Computed values

* ordered Hf<sub>0.5</sub>Zr<sub>0.5</sub>O<sub>2</sub> (space group Pc), (Al<sub>Hf</sub> + Al<sub>Hf</sub>) complex, polar orthorhombic phase, Hf and Zr in alternate (001) planes, charge -1, spin 1/2, about C1 symmetry, nucleus: Zr with 7 O at 2.05 to 2.35 Å, 3.52 Å from the atom with the most spin: PBEsol on HSE06 geometries (remark: this charge is never the stable one; the isotropic part is numerically unsure by about 3 MHz; the isotropic part lacks core polarization) isotropic hyperfine parameter a for zirconium-91 3.17 MHz
* cubic yttrium sesquioxide (space group Ia-3), (Ca<sub>Y</sub> + Zr<sub>Y</sub>) complex, charge +1, spin 1/2, on the Y site with 6 O at a mean 2.28 Å and the Y site with 6 O at a mean 2.28 Å, about C1 symmetry, nucleus: Zr with 6 O at 2.07 to 2.22 Å, part of the defect, 5.59 Å from the atom with the most spin: HSE06 (remark: the isotropic part is numerically unsure by about 3 MHz; the isotropic part lacks core polarization) isotropic hyperfine parameter a for zirconium-91 0.04 MHz
* monoclinic zirconium(IV) oxide, (Mg<sub>Zr</sub> + V<sub>O</sub>) complex, charge +1, spin 1/2, on the O site with 3 Zr at a mean 2.09 Å, about C1 symmetry, nucleus: Zr with 7 O at 2.04 to 2.28 Å, 4.64 Å from the atom with the most spin: HSE06 (remark: this charge is never the stable one; the isotropic part is numerically unsure by about 3 MHz; the isotropic part lacks core polarization) isotropic hyperfine parameter a for zirconium-91 -2.79 MHz
* zircon-type ZrSiO<sub>4</sub>, V<sub>Si</sub> center, charge 0, spin 1, about C1 symmetry, nucleus: Zr with 8 O at 2.03 to 2.46 Å, 3.39 Å from the atom with the most spin: PBEsol on HSE06 geometries (remark: a lower, rearranged state exists; the state is in doubt; the isotropic part is numerically unsure by about 3 MHz; the isotropic part lacks core polarization) isotropic hyperfine parameter a for zirconium-91 -3.11 MHz